First-principles data

monoclinic Ga2 La2 Ru1 in C2/m | r²SCAN | average Bader volume of La: 24.7 Å^3 | average Bader volume of Ru: 22.5 Å^3 | average Bader volume of Ga: 22.2 Å^3
trigonal Al2 C1 in P-3m1 | r²SCAN | average Bader volume of Al: 9.2 Å^3 | average Bader volume of C: 18.4 Å^3
orthorhombic Ag2 Cs2 S4 Zr1 in C222 | r²SCAN+rVV10 | average Bader volume of Cs: 36.5 Å^3 | average Bader volume of Ag: 22.2 Å^3 | average Bader volume of Zr: 13.8 Å^3 | average Bader volume of S: 31.5 Å^3
Na2Si2O5 in P21/c | r²SCAN | average Bader volume of Na: 9.0 Å^3 | average Bader volume of Si: 2.8 Å^3 | average Bader volume of O: 19.2 Å^3
tetragonal Au1 Ba2 Sn4 Zn3 in P-4m2 | r²SCAN | average Bader volume of Ba: 27.5 Å^3 | average Bader volume of Au: 27.3 Å^3 | average Bader volume of Zn: 19.7 Å^3 | average Bader volume of Sn: 29.1 Å^3
orthorhombic Rh1 Sn1 Y1 in Pnma | r²SCAN | average Bader volume of Y: 15.7 Å^3 | average Bader volume of Rh: 24.7 Å^3 | average Bader volume of Sn: 23.1 Å^3
Ca5Ta4O15 in P-3c1 | r²SCAN | average Bader volume of Ca: 12.2 Å^3 | average Bader volume of Ta: 9.0 Å^3 | average Bader volume of O: 13.7 Å^3
tetragonal Cu3 Pt1 Ti8 in P4/mmm | r²SCAN | average Bader volume of Ti: 12.9 Å^3 | average Bader volume of Pt: 22.0 Å^3 | average Bader volume of Cu: 18.1 Å^3